Calculated properties

crystal; symmetry; theory; work function φ [eV]
Th5AgIn2(301) slab; #140; r²SCAN; 3.52